First-principles data

formula & space group & method & remark & ΔH_f [eV per atom] & observed \\
\hline
AlAg₂Mg & Fm3̄m, No. 225 & r2SCAN & - & -0.17 & - \\
Ni₂PtFe & Pmm2, No. 25 & PBEsol & - & -0.08 & - \\
Sn₂CuAg₅ & Pm, No. 6 & PBE & - & 0.01 & - \\
B₁₃Si₂ & R3̄m, No. 166 & PBE & - & 0.26 & - \\
SiNb3C2N2 & P-6m2 & MACE-MPA-0 (machine-learned potential) & - & -0.36 & - \\
TaScSn₂O₆ & Amm2, No. 38 & MACE-MPA-0 (machine-learned potential) & - & -2.48 & - \\
ordered Sn₀.₇₅Ge₀.₂₅O & Cm, No. 8 & LDA & - & -1.22 & - \\
ScLuO₂Cl₂ & P4mm, No. 99 & optB88-vdW & - & -3.33 & - \\
AlGaS₃ & Cm, No. 8 & MACE-MPA-0 (machine-learned potential) & - & -0.80 & - \\
L21 SnMgNi₂ & - & r2SCAN & doubtful: it includes the strain energy of another functional's geometry & -0.25 & - \\
AlGaNAs & P3m1, No. 156 & PBE & - & -0.28 & - \\
Sn2WMoS8 & Pmm2 & LDA & doubtful: it includes the strain energy of another functional's geometry & -0.54 & - \\
PtNi4Zn5 & C2/m & PET-OMat-S (machine-learned potential) & - & -0.31 & - \\
ordered Ga₀.₅Al₀.₅P₀.₂₅As₀.₇₅ & Cm, No. 8 & PBE+D4 & doubtful: it includes the strain energy of another functional's geometry & -0.38 & - \\
SnInLa₄Ge₄ & P4/m, No. 83 & PBE & - & -0.79 & - \\
Ni₉CoFe₂ & Cmmm, No. 65 & MACE-MPA-0 (machine-learned potential) & - & -0.05 & - \\
PbSnTe₂ & R3̄m, No. 166 & PBE & - & -0.40 & - \\
cubic BaTiO3 & Pm-3m & LDA & doubtful: it includes the strain energy of another functional's geometry & -3.51 & BaTiO3 (P4mm): formation enthalpy -1659.8 kJ/mol (298 K) \\
Zn₉ScLu₂ & P3̄m1, No. 164 & PBE & - & -0.22 & - \\
YScN₂ & P4/mmm, No. 123 & RPBE & - & -1.57 & - \\
SnTiCa₂O₆ & P4/mmm, No. 123 & BLYP & doubtful: it includes the strain energy of another functional's geometry & -2.62 & - \\
Ru2PdNiSi4 & Pm & PBEsol & doubtful: it includes the strain energy of another functional's geometry & -0.62 & - \\
PbHgGd & P6₃/mmc, No. 194 & PBE & - & -0.34 & - \\
InScO₃ & R32, No. 155 & r2SCAN & - & -2.81 & - \\